Simulation summary

r2SCAN on r2SCAN+rVV10 geometries gives one triplet O2 molecule in organosilicate glass (SiCOH) with 25% of the bridging O atoms replaced by CH2 (Si32C16O48H32 supercell) (guest in the most stable position of one cell, its centre 3.05 Å from the nearest atom of the empty glass, nearest guest–host pair O–H at 2.65 Å) (remark: not checked against measurements; the glass is a bond-switching model; the search can miss sites where the gas takes an electron or reacts) an incorporation energy E_inc (free-gas reference, negative means bound) of -0.09 eV.
RPBE on r2SCAN geometries predicts that Ir interstitial in a-Ni50Ta50 (relaxation started from the biggest holes in the network, averaged over sites) (remark: not checked against measurements; a learned potential made the glass) has a solution energy with bulk iridium as the reference state of -0.48 eV and an insertion energy at the transition state of the easiest hop, with respect to bulk Ir of 1.02 eV.
PBEsol on r2SCAN geometries gives Na interstitial in a-WO3 (charge +1, Fermi level at the gap centre, ⟨lowest-energy site⟩ averaged over the simulation cells) (remark: not checked against measurements; a learned potential made the glass) a solution energy with bulk sodium as the reference state of -4.23 eV and an incorporation energy relative to an isolated Na atom of -5.38 eV.
PBEsol on r2SCAN geometries gives an extra Ga atom in amorphous SiBCN with 8% H (charge +3, Fermi level at mid-gap, mean over cells' lowest sites) (remark: not checked against measurements; the glass is a bond-switching model; the guest binds to a flaw of the glass in some cells; the glass settled further in some cells) a solution energy with bulk gallium as the reference state of 2.17 eV and an incorporation energy relative to an isolated Ga atom of -0.90 eV.
optB86b-vdW on r2SCAN geometries predicts that a Co_i center in Hf1 N1 [Fm-3m, no. 225] (remark: not checked against measurements; it pushes an atom of N off its site) has an impurity formation energy of Co with μ_Co = E_bulk(Co) of 6.44 eV.
PBEsol on r2SCAN geometries gives a W_i center in Si3 Ti5 [P6_3/mcm, no. 193] (remark: not checked against measurements; it pushes an atom of Si off its site) an impurity formation energy of W with μ_W = E_bulk(W) of 2.86 eV.
RPBE on r2SCAN geometries gives a Li_Ti center in Si2 Ti1 [Fddd, no. 70] (remark: not checked against measurements) a dissolution energy of Li with elemental bulk Li and Ti as reference states of 2.58 eV.
PBEsol on rescaled r2SCAN geometries gives one F atom captured by the Al monovacancy in Al1 Ni1 [Pm-3m, no. 221] (2-fold Al-coordinated F, one Ni transferred from the Ni to the Al sublattice, relative to the defect-free host, F supplied by HF with H2 as by-product, Al at its elemental chemical potential) (remark: not checked against measurements) an energy of solution ΔE_sol (ZPE not included) of 3.21 eV and an E_sol incl. r2SCAN ZPE of 3.14 eV.